Simulation summary

OH-terminated amorphous HfO2 (6.7 OH nm⁻²), H2O adsorbed on a full inhibitor layer of bis(dimethylamino)dimethylsilane (bound by SiMe2(NMe2)2 + H* → SiC4H12N* + C2H7N; 1.7 per nm²), 1.19 nm² of surface per supercell
functional: transition-state theory on HSE06-D3(BJ)//r2SCAN+rVV10
remark: r2SCAN+rVV10 missed its lab check on layers' densities and losses; one patch of a glass that a learned potential made
Arrhenius activation energy of molecular desorption at 250 °C: 0.50 eV
log10(k_des/s⁻¹) for molecular desorption at 150 °C: 9.7
log10(k_des/s⁻¹) for molecular desorption at 250 °C: 10.9
log10(k_des/s⁻¹) for molecular desorption at 350 °C: 11.6
log10(k_des/s⁻¹) for molecular desorption at 450 °C: 12.2

bare TiN(100) slab, bis(ethylcyclopentadienyl)ruthenium adsorbed on a full inhibitor layer of thiophene (bound by thiophene → C4H3S* + ½ H2; 3.9 per nm²), less one molecule per cell,, 1.78 nm² of surface per supercell
functional: transition-state theory on r2SCAN+rVV10
remark: not checked against measurements; with estimated vibrations
Arrhenius activation energy of molecular desorption at 250 °C: 1.09 eV
base-10 logarithm of the Arrhenius A factor for non-dissociative desorption in s⁻¹ at 250 °C: 18.2
log10(k_des/s⁻¹) for molecular desorption at 150 °C: 5.3
log10(k_des/s⁻¹) for molecular desorption at 250 °C: 7.8
log10(k_des/s⁻¹) for molecular desorption at 350 °C: 9.4

dried non-crystalline SiO2 featuring exposed, strained Si sites and free OH groups at an areal density of 1.4 nm⁻², (tert-butyl)phosphine adsorbed, 1.45 nm² of surface per supercell
functional: transition-state theory on rev-vdW-DF2//r2SCAN+rVV10
remark: not checked against measurements; one patch of a glass that a learned potential made; the slab has a lower form
Arrhenius activation energy of molecular desorption at 250 °C: 1.04 eV
log10(k_des/s⁻¹) for molecular desorption at 150 °C: 5.0
log10(k_des/s⁻¹) for molecular desorption at 250 °C: 7.4
log10(k_des/s⁻¹) for molecular desorption at 350 °C: 9.0
log10(k_des/s⁻¹) for molecular desorption at 450 °C: 10.1

bare W(110), MoOF4 adsorbed on a full inhibitor layer of bis(dimethylamino)dimethylsilane (bound by SiMe2(NMe2)2 → SiC4H12N* + C2H6N*; 1.3 per nm²), 1.48 nm² cell
functional: transition-state theory on rev-vdW-DF2//r2SCAN+rVV10
remark: not checked against measurements; with estimated vibrations
Arrhenius activation energy of molecular desorption at 400 °C: 1.11 eV
log10(k_des/s⁻¹) for molecular desorption at 250 °C: 6.9
log10(k_des/s⁻¹) for molecular desorption at 400 °C: 9.3
log10(k_des/s⁻¹) for molecular desorption at 550 °C: 10.8

hydroxylated (-111) surface of monoclinic ZrO2, with 4.5 bridging OH groups per nm², tricarbonyl(trimethylenemethane)ruthenium adsorbed on a full inhibitor layer of butanal (bound by butanal + H* → C4H9O*; 3.0 per nm²), less one molecule per cell,, 1.33 nm² of surface per supercell
functional: transition-state theory on ωB97M-V//r2SCAN+rVV10
remark: not checked against measurements; with estimated vibrations
Arrhenius activation energy of molecular desorption at 250 °C: 1.02 eV
log10(k_des/s⁻¹) for molecular desorption at 150 °C: 6.1
log10(k_des/s⁻¹) for molecular desorption at 250 °C: 8.4
log10(k_des/s⁻¹) for molecular desorption at 350 °C: 10.0

bare Ru(0001), MoO2Cl2 adsorbed on a full inhibitor layer of butanal (bound by butanal → C4H7O* + ½ H2; 3.8 per nm²), less one molecule per cell,, 1.57 nm² cell
functional: transition-state theory on optB88-vdW//r2SCAN+rVV10
remark: not checked against measurements; with estimated vibrations
Arrhenius activation energy of molecular desorption at 400 °C: 2.65 eV
log10(k_des/s⁻¹) for molecular desorption at 250 °C: -8.2
log10(k_des/s⁻¹) for molecular desorption at 400 °C: -2.4
log10(k_des/s⁻¹) for molecular desorption at 550 °C: 1.2

OH-terminated amorphous Al2O3 (7.2 OH nm⁻²), SiHCl3 adsorbed, 1.11 nm² of surface per supercell
functional: transition-state theory on optB88-vdW//r2SCAN+rVV10
remark: not checked against measurements; includes a surface proton's move; one patch of a glass that a learned potential made; the slab has a lower form
Arrhenius activation energy of molecular desorption at 250 °C: 0.86 eV
log10(k_des/s⁻¹) for molecular desorption at 150 °C: 7.3
log10(k_des/s⁻¹) for molecular desorption at 250 °C: 9.2
log10(k_des/s⁻¹) for molecular desorption at 350 °C: 10.6
log10(k_des/s⁻¹) for molecular desorption at 450 °C: 11.5

pristine Cu(111), tricarbonyl(trimethylenemethane)ruthenium adsorbed on a full inhibitor layer of ethanol (bound by EtOH → C2H5O* + ½ H2; 4.7 per nm²), less one molecule per cell,, 1.48 nm² of surface per supercell
functional: transition-state theory on r2SCAN+rVV10
remark: not checked against measurements; the inhibitors move aside, over an unknown barrier; with estimated vibrations
Arrhenius activation energy of molecular desorption at 250 °C: 0.49 eV
base-10 logarithm of the Arrhenius A factor for non-dissociative desorption in s⁻¹ at 250 °C: 17.6
log10(k_des/s⁻¹) for molecular desorption at 150 °C: 11.7
log10(k_des/s⁻¹) for molecular desorption at 250 °C: 12.8